When a surface N atom (bonded to 3 Al, and to C of the adsorbate; level with the adsorbate-free surface's top heavy atom) beside reacted W(CO)6 (split into C6O5W (on Al and N) and O (on Al)) on bare AlN(10-10) (coverage 1.08 per nm²) is calculated with r²SCAN+rVV10 (remark: other products may be lower), the smallest bonded N–Al distance is 1.91 Å, the longest N–Al bond is 1.98 Å and the N–C bond length to the adsorbate is 1.40 Å.